formula, case, method, remark, result
aqueous cleavage of the Si-O bond of Si(CH3)3-OSi(OH)3 (a cluster model of a silylated oxide or low-k film) by F⁻ with NH4⁺, "1 M pre-complexed etchant, +3 explicit H2O, associative route", LC-ωPBE-D3(BJ)/SMD//B3LYP-D4, this method missed its lab check, "Gibbs energy barrier at 25 °C (largest rise from the reactants or any minimum reached first) 95.5 kJ/mol; log10 of the Eyring rate per bond in s⁻¹ (25 °C, 1 mol/L of preassociated etchant) -3.9"
"aqueous oxidation of the Si-H bond of Si(OH)-H on an edge of a ten-atom cage cut from silicon and capped with H, as on a (100) face (a cluster model of silicon) by H2O2", "reactants plus 3 explicit H2O, etchant conc. 1 M, multistep oxidative route", LC-ωPBE-D3(BJ)/SMD//B3LYP-D4, this method missed its lab check, "Gibbs energy barrier at 25 °C (largest rise from the reactants or any minimum reached first) 139.0 kJ/mol; log10 of the Eyring rate per bond in s⁻¹ (25 °C, 1 mol/L of etchant) -11.6"
the aqueous cleavage of the Si-Si bond of SiH2(OH)-SiH2PH2 (a cluster model of phosphorus-doped silicon) by water, "3 further explicit waters, in pure water, an alternative to the lowest path found, associative path", LC-ωPBE-D3(BJ)/SMD//B3LYP-D4, this method missed its lab check, Gibbs energy barrier at 25 °C (largest rise from the reactants or any minimum reached first) 117.3 kJ/mol
F⁻-induced scission of the Si-Br bond of the halogen-etched Si model cluster Si(SiH3)3-Br in water, "3 additional explicit water molecules, 1 M etchant, associative mechanism", ωB97M-V/C-PCM//B3LYP-D4, "this method missed its lab check; rough, as its top isn't a saddle", "Gibbs energy barrier at 25 °C (largest rise from the reactants or any minimum reached first) 44.3 kJ/mol; log10 of the Eyring rate per bond in s⁻¹ (25 °C, 1 mol/L of etchant) 5.0"
"aqueous GeF3-OGe(OH)3 + HCl reaction (Ge–O cleavage, GeO2 cluster model)", "explicit solvation by 3 extra waters, 1 molar etchant in preassociated form, associative channel, distinct from the lowest channel identified", LC-ωPBE-D3(BJ)/SMD//B3LYP-D4, "this method missed its lab check; rough, as a constrained structure stands in for a saddle", Gibbs energy barrier at 25 °C (largest rise from the reactants or any minimum reached first) 23.1 kJ/mol
OH⁻ attack on a GeH(SiH3)(OH)-SiH3 cluster representing SiGe with Ge–Si bond rupture in aqueous medium, "3 additional explicit water molecules, 1 M etchant, associative mechanism", PBE0-D3(BJ)/SMD//B3LYP-D4, this method missed its lab check; ωB97M-V's barriers for Ge and SiGe are far above those from measured etch rates, "Gibbs energy barrier at 25 °C (largest rise from the reactants or any minimum reached first) 84.0 kJ/mol; log10 of the Eyring rate per bond in s⁻¹ (25 °C, 1 mol/L of etchant) -1.9"
aqueous cleavage of the Si-Si bond of SiH-Si under the dimer of a nine-atom cage cut from Si(100) and capped with H (a cluster model of silicon) by water, "3 additional explicit water molecules, pure water, associative pathway, not the lowest one found", ωB97M-V/SMD//B3LYP-D4, this method missed its lab check; the vibrations don't confirm a saddle, Gibbs energy barrier at 25 °C (largest rise from the reactants or any minimum reached first) 132.0 kJ/mol
the aqueous cleavage of the Ti-O bond of TiF3-OTi(OH)3 (a cluster model of TiO2) by OH⁻, "3 further explicit waters, etchant at 1 mol/L, hydrolysis", LC-ωPBE-D3(BJ)/SMD//B3LYP-D4, "this method missed its lab check; the metal has fewer neighbors than in many solids, so may react far more easily than its film; the metal may hold too few waters; ωB97M-V's barriers on metals are below measured ones; forms with a further bridge, which can be much lower, were left out", "Gibbs energy barrier at 25 °C (largest rise from the reactants or any minimum reached first) 44.7 kJ/mol; log10 of the Eyring rate per bond in s⁻¹ (25 °C, 1 mol/L of etchant) 5.0"